DFT results

* α-cristobalite SiO₂(101) with 4.9 Q³ silanols per nm², reaction O-H* + MoO2Cl2 → O-MoO2Cl* + HCl at a full inhibitor layer of (dimethylamino)trimethylsilane (bound by SiMe3(NMe2) + H* → SiC3H9* + C2H7N; 2.5 per nm²), A = 1.63 nm², P = 10 Pa: transition-state theory on rev-vdW-DF2//r2SCAN+rVV10 (remark: not checked against measurements; with estimated vibrations) E_a(from adsorbed state, 400 °C) in the Arrhenius rate law 0.93 eV, log10 of the forward rate constant from the adsorbed state (s⁻¹) at 400 °C 3.6, log10 of the back-reaction rate constant in s⁻¹ at 400 °C 9.5, log10 of the fraction of impinging molecules that react at 400 °C -11.7
* a-Si₃N₄ with an areal density of 4.3 per nm² for NH₂ and 4.3 per nm² for NH, reaction PH3 → PH2* + H* (with the H going to the surface's N, opening one of the surface's Si-N bonds), A = 1.16 nm², P = 10 Pa: transition-state theory on optB88-vdW//r2SCAN+rVV10 (remark: r2SCAN+rVV10 missed its lab check on sticking probabilities; an unconfirmed saddle; its edge-sharing tetrahedra may be unusually reactive; one patch of a glass that a learned potential made; the saddle may be that of another motion; the slab has a lower form; with estimated vibrations) E_a(from adsorbed state, 250 °C) in the Arrhenius rate law 1.09 eV, log10 of the forward rate constant from the adsorbed state (s⁻¹) at 250 °C 0.5, log10 of the back-reaction rate constant in s⁻¹ at 250 °C 5.2, log10 of the forward rate per site in s⁻¹ at 250 °C, ignoring the reverse reaction -7.1
* O-covered TiN(111) (1 ML O in the sites the next N layer would occupy), 1/3 of the O carrying H, reaction O-H* + Ru(EtCp)(NC4H4) → O-Ru(EtCp)* + pyrrole (Ru(EtCp)(NC4H4) = (ethylcyclopentadienyl)(pyrrolyl)ruthenium), A = 0.93 nm², P = 10 Pa: transition-state theory on r2SCAN+rVV10 (remark: this method missed its lab check on sticking probabilities; a higher saddle may lie on the way; an unconfirmed saddle) E_a(from adsorbed state, 250 °C) in the Arrhenius rate law 1.61 eV, base-10 logarithm of the Arrhenius A factor for reaction from the adsorbed precursor state in s⁻¹ at 250 °C 13.6, log10 of the forward rate constant from the adsorbed state (s⁻¹) at 250 °C -1.9, log10 of the fraction of impinging molecules that react at 250 °C -8.3
* a-HfO₂ with an OH site density of 6.7 sites/nm², reaction Hf(NMe2)4 → HfC8H24N4(H)* (in which the surface's O-H bond parts, with what it took from the surface in brackets; Hf(NMe2)4 = tetrakis(dimethylamido)hafnium) at a full inhibitor layer of aniline (bound by aniline + OH* → C6H6N* + H2O; 4.2 per nm²), A = 1.19 nm², P = 10 Pa: transition-state theory on r2SCAN+rVV10 (remark: not checked against measurements; one patch of a glass that a learned potential made; with estimated vibrations) E_a(from adsorbed state, 250 °C) in the Arrhenius rate law 1.26 eV, base-10 logarithm of the Arrhenius A factor for reaction from the adsorbed precursor state in s⁻¹ at 250 °C 9.0, log10 of the forward rate constant from the adsorbed state (s⁻¹) at 250 °C -3.1, log10 of the forward rate per site in s⁻¹ at 250 °C, ignoring the reverse reaction -12.3
* amorphous Al2O3 with 7.2 OH per nm², reaction O-H* + SiMe2Cl2 → O-SiMe2Cl* + HCl (SiMe2Cl2 = dichlorodimethylsilane), 1.11 nm² cell, gas at 10 Pa: transition-state theory on HSE06-D3(BJ)//r2SCAN+rVV10 (remark: r2SCAN+rVV10 missed its lab check on sticking probabilities; one patch of a glass that a learned potential made; the slab has a lower form) E_a(from adsorbed state, 250 °C) in the Arrhenius rate law 0.04 eV, log10 of the forward rate constant from the adsorbed state (s⁻¹) at 250 °C 12.6, log10 of the fraction of impinging molecules that react at 250 °C 0.0
* Mo (110), bare, reaction [C4H10O3P]* + Ru(tmm)(CO)3 → [C4H10O3P]Ru(tmm)(CO)2* + CO (Ru(tmm)(CO)3 = tricarbonyl(trimethylenemethane)ruthenium) at a full inhibitor layer of butylphosphonic acid (bound by BuPO3H2 → PC4H10O3* + ½ H2; 5.9 per nm²), A = 1.54 nm², P = 10 Pa: transition-state theory on rev-vdW-DF2//r2SCAN+rVV10 (remark: not checked against measurements; from a constrained structure, not a true saddle; with estimated vibrations) E_a(from adsorbed state, 250 °C) in the Arrhenius rate law 7.46 eV, log10 of the forward rate constant from the adsorbed state (s⁻¹) at 250 °C -61.1, log10 of the fraction of impinging molecules that react at 250 °C -77.1
* bare Cu(111), reaction CoCp2 → Co(C5H5)* + C5H5* (CoCp2 = bis(cyclopentadienyl)cobalt) at a full inhibitor layer of acetylacetone (enol) (bound by Hacac → C5H7O2* + ½ H2; 2.7 per nm²), 1.48 nm² cell, gas at 10 Pa: transition-state theory on rev-vdW-DF2//r2SCAN+rVV10 (remark: not checked against measurements; a spectator ligand has slipped on or left its metal; from a constrained structure, not a true saddle; the inhibitors move aside, over an unknown barrier; with estimated vibrations) E_a(from adsorbed state, 250 °C) in the Arrhenius rate law 1.90 eV, log10 of the forward rate constant from the adsorbed state (s⁻¹) at 250 °C -5.6, log10 of the back-reaction rate constant in s⁻¹ at 250 °C 0.9, log10 of the forward rate per site in s⁻¹ at 250 °C, ignoring the reverse reaction -12.6
* bare Ru(0001), reaction Hf(OtBu)4 → C16H35HfO4* + H* (by C-H scission; Hf(OtBu)4 = tetrakis(tert-butoxo)hafnium) at a full inhibitor layer of butylphosphonic acid (bound by BuPO3H2 → PC4H10O3* + ½ H2; 5.7 per nm²), less one molecule per cell,, 1.57 nm² cell, gas at 10 Pa: transition-state theory on r2SCAN+rVV10 (remark: not checked against measurements; from a constrained structure, not a true saddle; the reference layer relaxed to a lower form; with estimated vibrations) E_a(from adsorbed state, 250 °C) in the Arrhenius rate law 3.64 eV, base-10 logarithm of the Arrhenius A factor for reaction from the adsorbed precursor state in s⁻¹ at 250 °C 11.4, log10 of the forward rate constant from the adsorbed state (s⁻¹) at 250 °C -23.7, log10 of the fraction of impinging molecules that react at 250 °C -37.1